PET-MAD-S 1.6 (machine-learned potential) gives an ordered TaAs₀.₅P₀.₅(010) slab (Imm2, no. 44) (film thickness 6.8 Å) a surface energy σ of 2.6 J m⁻².

PET-OMat-S (machine-learned potential) gives GaAlNP (P3m1, no. 156) a bulk modulus of 110 GPa.

PBE gives a (001)-oriented film of niobium (Nb) (thickness ≈ 12 Å, Fe substituted for the outermost Nb) (remark: doubtful) a magnetic moment per atom of 0.6 μ_B/atom.

HSE06 predicts that a sheet of Zr2SnPtS8 (C2/m) (1 layer) has an ionization energy of 6.9 eV.